First-principles data

When [Zn(C₂H₃N₄)(H₂O)₅]⁺ in aqueous solution (octahedral, singlet, ligand bound by 1 ring N; ligand, in any protonation state: 3-amino-1,2,4-triazole) is calculated with B3LYP-D4/C-PCM with 12 explicit outer waters, the mean bond length from Zn to the ligand's ring N is 2.073 Å, the mean bond length from Zn to water is 2.179 Å, the number of hydrogen bonds donated to the outer waters is 9 and the number of hydrogen bonds accepted from the outer waters is 7.